{"formula": "ScIn₂GaO₆ (scandium indium gallium oxide)", "sg": "R3, #146", "xc": "vdW-DF-cx", "calculated band-gap energy [eV]": 2.17}
{"formula": "ordered InSe₀.₇₅S₀.₂₅", "sg": "P3m1, #156", "xc": "DFT-LDA", "calculated lowest direct bandgap [eV]": 0.233}